First-principles data

r²SCAN+rVV10 predicts that the etch step (*N)Si(OH)3 + H2O(g) + H2O(g) → *NH + H2O(g) + Si(OH)4(g) (H2O breaking the last Si-N back bond, with a second H2O as the proton's relay; once the site has reacted with 2 H2O) on a-Si₃N₄ with 4.3 NH₂/nm² and 4.3 NH/nm² (scission of the 1.71 Å bond at the Si with starting bonds Si-O 1.63, 1.64, 1.64 Å and Si-N 1.71 Å, in-plane cell area 1.16 nm²) (remark: its edge-sharing tetrahedra may be unusually reactive; one patch of a glass that a learned potential made; one site of one small amorphous model; the surface is metastable, as it has a lower form) has a zero-point correction to the reaction energy (from the separated reactants to the separated products) of 0.02 eV.
r²SCAN+rVV10 gives the etch step (*Si)(*SiF)2SiF + F2(g) → (*SiF)2SiF2 + *SiF (F2 breaking the Si-Si back bond) on (110)-oriented silicon in which every top surface atom carries one F atom (lateral cell size: 1.25 nm²) a zero-point correction to the reaction energy (from the separated reactants to the product) of 0.07 eV.
r²SCAN+rVV10 gives the reaction O-V(NMe2)3* → O-V(NMe2)(NMeCH2)* + HNMe2 (hydrogen transfer between ligands; following O-H* + V(NMe2)4 → O-V(NMe2)3* + HNMe2; the grafted V is bonded to one O of the surface) on alpha-cristobalite SiO₂ (101) surface, single silanol coverage 4.9 /nm² (1.63 nm² simulation cell) (remark: the initial surface has a lower form; the reference surface isn't in its lowest form) a zero-point correction to the reaction energy (to the separated products) of -0.03 eV.
r²SCAN+rVV10 predicts that the ligand transfer F* + AlCl(CH3)2 → CH3* + AlFCl(CH3), which hands CH3 to a top Al atom (originally bonded to 2 O and 2 F; already with 1 CH3 in place of as many F) on fluorinated α-Al₂O₃(0001) with 10.2 F/nm² (in-plane supercell area: 1.37 nm2) (remark: the ligand ends on another atom; the starting surface has a lower form) has a zero-point correction to the reaction energy (from the separated reactants to the separated products) of 0.01 eV.
r²SCAN+rVV10 gives the reaction Ga-O + HCl → Ga-Cl + H-O of one molecule with one Ga-O bond in amorphous Ga2O3 (at one 1.84 Å bond picked for a low transition state, with the attacked Ga bonded to 4 O, and the leaving O to 3 Ga at angles of 94° and 118° to the bond) (remark: a learned potential made the glass; other bonds change too; the molecule splits at another bond first; the attacked bond doesn't fully break) a zero-point correction to the reaction energy (from the free gas and the empty glass) of 0.15 eV.
r²SCAN+rVV10 gives the etch step (*Ge)GeF3 + F2(g) → *GeF + GeF4(g) (F2 breaking the last Ge-Ge back bond; once the site has reacted with 2 F2) on (2×1) Ge(100) with one fluorine atom chemisorbed on each atom of the surface dimers (lateral cell size: 1.28 nm²) (remark: may include the relief of strain in an etched pit) a zero-point correction to the reaction energy (from the separated reactants to the separated products) of 0.04 eV.
r²SCAN+rVV10 gives the reaction Te-O + H2O → Te-OH + H-O of one molecule with one Te-O bond in TeO₂ in non-crystalline form (single reaction site picked for a low TS: breaking bond 2.13 Å, first shell of attacked Te 4 O, first shell of leaving O 2 Te, angle at leaving atom 112°) (remark: a learned potential made the glass) a zero-point correction to the reaction energy (from the free gas and the empty glass) of 0.11 eV.